DFT results

Compound & Case & Theory & Remark & Decadic logarithm of the fraction of reactive collisions in the infinite-pressure limit at 100 °C & Decadic logarithm of the fraction of reactive collisions in the infinite-pressure limit at 200 °C & Decadic logarithm of the fraction of reactive collisions in the infinite-pressure limit at 300 °C & Decadic logarithm of the fraction of reactive collisions in the infinite-pressure limit at 400 °C \\
\hline
the gas-phase protolysis Pt(CH3)3Cp + HBr → Pt(CH3)2CpBr + CH4 & - & transition-state theory with Eckart tunneling on ωB97M-V//ωB97X-D3(BJ) & this method missed its lab check on rates & -18.9 & -16.0 & -14.0 & -12.6 \\
gas-phase oxidative addition Ru(chd)(CO)2 + H2S → RuH(chd)(SH)(CO)2 & chd: 1,3-cyclohexadiene & transition-state theory with Eckart tunneling on ωB97M-V//ωB97X-D3(BJ) & this method missed its lab check on rates; overstated, as the saddle lies below the reactants; may be far slower at low pressure & -0.9 & -1.7 & -2.2 & -2.6 \\